[ωB97M-V//r²SCAN+rVV10] (010) YF₃ surface, reaction YH2* + F* + SiH4(g) → YH3* + SiH3F(g) at a top Y atom (originally bonded to 8 F), 1.66 nm² cell (remark: not checked against measurements): energy of reaction for ligand uptake = 1.26 eV
[r²SCAN+rVV10] Lu/Ta co-substituted Pca2₁ ZrO₂ (Lu on 6.25% of cation sites, Ta on 6.25% of cation sites), stress-free, one quasi-random Zr28Lu2Ta2O64 cell, uniform polarization reversal through the tetragonal structure: V/N_cation at the transition state = 34.00 Å³, theoretical bandgap energy (at the transition state) = 4.26 eV
[rev-vdW-DF2] HNMe2 adsorbed on bare Ti(0001), coverage 0.84 per nm², intact (remark: the program warned about an electronic state): shortest N_ads–Ti_surf bond distance = 2.23 angstrom
[ωB97M-V/SMD//B3LYP-D4] the aqueous cleavage of the Si-N bond of Si(NHSiH3)2(NH2)-NH2 (a cluster model of silicon nitride) by HF2⁻, 3 further explicit waters, etchant at 1 mol/L, associative path (remark: this method missed its lab check; ωB97M-V's Si-N barriers are far below those from measured etch rates): activation free energy at 25 °C (largest rise from the reactants or any earlier minimum) = 32.6 kJ mol⁻¹, log10 of the per-bond transition state theory rate in s⁻¹ at 25 °C in 1 M etchant = 7.1, base-10 logarithm of the second-order rate constant per bond in L/(mol·s) from the Eyring equation at 25 °C and infinite dilution = 7.1